First-principles data

Task: estimate the r2SCAN with HSE06 band edges result for Hf<sub>Si</sub> in zinc-blende Ge<sub>0.5</sub>Si<sub>0.5</sub> (best-case growth conditions for incorporation, μ_Hf = -1.72 eV and μ_Si = 0 eV with the elemental standard states as zero) (remark: not checked against measurements).
Answer: formation energy E<sub>f</sub> of the defect with charge +1 for a Fermi level at the top of the valence band 3.80 eV, formation energy E<sub>f</sub> of the defect with charge 0 for a Fermi level at the top of the valence band 3.88 eV, formation energy E<sub>f</sub> of the defect with charge -1 for a Fermi level at the top of the valence band 5.20 eV and formation energy with the Fermi level at midgap 3.88 eV

Q: What does r2SCAN on r2SCAN+rVV10 geometries give for one Xe atom in porous organosilicate glass (SiCOH) with two methyl groups to three Si (modelled as Si27C18O45H54) (remark: not checked against measurements; the glass is a bond-switching model)?
A: The E(host + gas) − E(host) − E(free gas) at the most stable site (median of 5 cells) is -0.06 eV.